| Compound | Case | Functional | Electric dipole moment [D] |
|---|---|---|---|
| gaseous IrH(CH2CHCH2)(OH)(CO)3 | - | ωB97X-D3(BJ) | 2.22 |
| gaseous SbMe2(NHtBu) | name: (tert-butylamido)dimethylantimony | ωB97M-V without VV10//ωB97X-D3(BJ) | 0.86 |